DFT results

formula, space group, system, theory, result
Ga4Al4P5As3, P1, "neutral P-on-Al antisite (site 4 of 4), 32-atom cell", r2SCAN+D3(BJ), computed electronic gap between occupied and empty levels 0.000 eV
MoSSe, P-3m1, "P-on-S substitution, 1 in 8", PBE+D3(BJ), computed electronic gap between occupied and empty levels 0.000 eV
MoSe4W, P-3m1, "Bi-on-W substitution, 25% Bi", PBE+rVV10L, computed electronic gap between occupied and empty levels 0.000 eV
Br2Hg3Te2, I213, "Sb-on-Te substitution, 1 in 8", HSE06@PBE, computed electronic gap between occupied and empty levels 0.728 eV; maximum atom-resolved spin moment 0.186 μB